Calculated properties

formula & system & theory & remark & result \\
\hline
Mg_3 on graphene & most stable horizontal arrangement & r2SCAN+rVV10 & - & shortest intracluster Mg–Mg distance 3.02 Å; min. distance to a surface carbon atom 2.79 Å; Hirshfeld net spin population N↑ − N↓ of the cluster 0.9 μ_B; metal–support adhesion energy of the whole cluster, with the free cluster held in its adsorbed shape (positive if bound) 0.83 eV \\
Mg ad-cluster of 3 atoms on Cu(111) & most stable horizontal arrangement & r2SCAN+rVV10 & - & shortest intracluster Mg–Mg distance 3.08 Å; min. distance to a surface copper atom 2.49 Å; Bader charge transfer from the cluster to the support (positive when the cluster loses electrons) 2.76 e; Hirshfeld net spin population N↑ − N↓ of the cluster 0.0 μ_B; metal–support adhesion energy of the whole cluster, with the free cluster held in its adsorbed shape (positive if bound) 5.42 eV \\
Mg_6 cluster on the clean α-Al$_{2}$O$_{3}$(0001) surface & lowest-energy non-flat-lying structure & r2SCAN+rVV10 & - & shortest intracluster Mg–Mg distance 2.98 Å; min. distance to a surface oxygen atom 2.02 Å; Bader charge transfer from the cluster to the support (positive when the cluster loses electrons) 6.44 e; Hirshfeld net spin population N↑ − N↓ of the cluster 0.7 μ_B; metal–support adhesion energy of the whole cluster, with the free cluster held in its adsorbed shape (positive if bound) 9.07 eV \\
a 3-atom Mg cluster on monolayer WSe2 & lowest heaped or upright form & r2SCAN+rVV10 & the program warned about an electronic state; the heaped form may be barely stable, or a saddle & shortest intracluster Mg–Mg distance 3.04 Å; min. distance to a surface selenium atom 2.82 Å; Hirshfeld net spin population N↑ − N↓ of the cluster 0.3 μ_B; metal–support adhesion energy of the whole cluster, with the free cluster held in its adsorbed shape (positive if bound) 0.67 eV \\
a 4-atom Mg cluster on bare TiN(111), ending in Ti & lowest heaped or upright form & DFT (PBEsol) & the slab's magnetism may be an artefact & shortest intracluster Mg–Mg distance 3.01 Å; min. distance to a surface titanium atom 2.82 Å; Bader charge transfer from the cluster to the support (positive when the cluster loses electrons) 1.55 e; Hirshfeld net spin population N↑ − N↓ of the cluster 0.1 μ_B; metal–support adhesion energy of the whole cluster, with the free cluster held in its adsorbed shape (positive if bound) 5.73 eV \\
a 3-atom Mg cluster on Si(111), with one H on each top Si atom & lowest heaped or upright form & r2SCAN+rVV10 & the heaped form may be barely stable, or a saddle & shortest intracluster Mg–Mg distance 3.19 Å; min. distance to a surface hydrogen atom 2.98 Å; Bader charge transfer from the cluster to the support (positive when the cluster loses electrons) 0.18 e; Hirshfeld net spin population N↑ − N↓ of the cluster 0.0 μ_B; metal–support adhesion energy of the whole cluster, with the free cluster held in its adsorbed shape (positive if bound) 0.25 eV \\
a 2-atom Mg cluster on W(110) & lowest flat-lying form & r2SCAN+rVV10 & - & shortest intracluster Mg–Mg distance 3.25 Å; min. distance to a surface tungsten atom 2.76 Å; Bader charge transfer from the cluster to the support (positive when the cluster loses electrons) 2.32 e; Hirshfeld net spin population N↑ − N↓ of the cluster 0.0 μ_B; metal–support adhesion energy of the whole cluster, with the free cluster held in its adsorbed shape (positive if bound) 4.78 eV \\